Calculated properties

tetraiodomethane (CI4) (I-42m, No. 121) (+1.6% uniaxial strain parallel to [110]) was studied in HSE06+D3, where its theoretical Eg equals 2.14 eV.